{"formula": "Ta2W2MoS10", "sg": "Cm", "xc": "rVV10", "E_f [eV per atom]": -1.02}
{"formula": "K2AgCoH6", "sg": "P-3m1", "xc": "r2SCAN", "E_f [eV per atom]": -0.21}
{"formula": "MgGaAlSeS2Te", "sg": "P1", "xc": "PBEsol", "E_f [eV per atom]": -0.85}
{"formula": "La8PdSn2", "sg": "C2/m", "xc": "PET-OMat-S (machine-learned potential)", "E_f [eV per atom]": -0.46}
{"formula": "Ta4GaTe3SeS4", "sg": "R3m", "xc": "PET-MAD-S 1.6 (machine-learned potential)", "E_f [eV per atom]": -0.88}
{"formula": "Ta3Mo", "sg": "Pmma", "xc": "PBEsol", "E_f [eV per atom]": -0.10}
{"formula": "CsRbOsO4", "sg": "I-4", "xc": "MACE-MPA-0 (machine-learned potential)", "E_f [eV per atom]": -1.53}
{"formula": "Rb2NaIrBr6", "sg": "P-3m1", "xc": "r²SCAN+D3(BJ)-ATM+SOC", "remark": "doubtful: it includes the strain energy of another functional's geometry", "E_f [eV per atom]": -1.49}
{"formula": "Ti2Mo2Ru", "sg": "I4/mmm", "xc": "r²SCAN+D3(BJ)-ATM", "E_f [eV per atom]": -0.45}
{"formula": "VZnGa2", "sg": "I-4m2", "xc": "PBEsol", "E_f [eV per atom]": -0.16}
{"formula": "AlInGa2O6", "sg": "P3_1", "xc": "r²SCAN+D3(BJ)", "remark": "doubtful: it includes the strain energy of another functional's geometry", "E_f [eV per atom]": -2.13}
{"formula": "SrPtZn", "sg": "P-6m2", "xc": "HSE06", "remark": "doubtful: it includes the strain energy of another functional's geometry", "E_f [eV per atom]": -0.73}
{"formula": "Rb2PdBrCl2I", "sg": "Amm2", "xc": "LAK", "E_f [eV per atom]": -1.58}
{"formula": "AgAu3Hg4SeS3", "sg": "P1", "xc": "r2SCAN", "remark": "doubtful: it relaxed to a cell whose proportions differ from the given one's by over 8%", "E_f [eV per atom]": -0.16}
{"formula": "Rb2KOCl", "sg": "Cmcm", "xc": "r²SCAN+D4", "E_f [eV per atom]": -1.57}
{"formula": "Pt5Al", "sg": "Cmmm", "xc": "HSE06", "remark": "doubtful: it includes the strain energy of another functional's geometry", "E_f [eV per atom]": -0.58}
{"formula": "InGa5Te3Se3", "sg": "Cm", "xc": "PET-OMAD-S+D3(BJ) (machine-learned potential)", "E_f [eV per atom]": -0.36}
{"formula": "Hf2TiMoSi2", "sg": "P21/m", "xc": "HSE06", "remark": "doubtful: it includes the strain energy of another functional's geometry", "E_f [eV per atom]": -0.78}
{"formula": "Ba5SeS3Te", "sg": "Imm2", "xc": "MACE-MPA-0 (machine-learned potential)", "E_f [eV per atom]": -1.99}
{"formula": "MgZnGeO4", "sg": "Cm", "xc": "PBEsol", "E_f [eV per atom]": -1.86}
{"formula": "Rb4K2AsBi", "sg": "P3m1", "xc": "MACE-MPA-0 (machine-learned potential)", "E_f [eV per atom]": -0.29}
{"formula": "Nb3VS12", "sg": "P1", "xc": "MACE-MPA-0 (machine-learned potential)", "remark": "doubtful: it includes the strain energy of another functional's geometry", "E_f [eV per atom]": -0.72}
{"formula": "BaAgSb", "sg": "I4_1md", "xc": "r²SCAN+SOC", "remark": "doubtful: it includes the strain energy of another functional's geometry", "E_f [eV per atom]": -0.89}
{"formula": "Ag3Cu", "sg": "P4/nmm", "xc": "PBEsol", "E_f [eV per atom]": 0.03}
{"formula": "Ba2AuN", "sg": "R3m", "xc": "PBEsol+D3(BJ)", "remark": "doubtful: it includes the strain energy of another functional's geometry", "E_f [eV per atom]": -0.71}
{"formula": "Mn4Al4Si3Ge", "sg": "I4mm", "xc": "PET-OMat-S (machine-learned potential)", "E_f [eV per atom]": -0.30}
{"formula": "Ba2SiS5", "sg": "Cm", "xc": "r2SCAN", "E_f [eV per atom]": -1.57}
{"formula": "Sc4TeSe5", "sg": "C2", "xc": "HSE06", "E_f [eV per atom]": -1.82}
{"formula": "VGa3", "sg": "I4/mmm", "xc": "PBEsol", "E_f [eV per atom]": -0.22}
{"formula": "Zr5Se4", "sg": "I4/m", "xc": "BEEF-vdW", "remark": "doubtful: it includes the strain energy of another functional's geometry", "E_f [eV per atom]": -1.10}
{"formula": "TiTa2Ge6", "sg": "C222", "xc": "LDA", "remark": "doubtful: it includes the strain energy of another functional's geometry", "E_f [eV per atom]": -0.37}
{"formula": "Ti2Pt2SeS3Te4", "sg": "P1", "xc": "rev-vdW-DF2", "remark": "doubtful: it relaxed to a cell whose proportions differ from the given one's by over 8%", "E_f [eV per atom]": -0.75}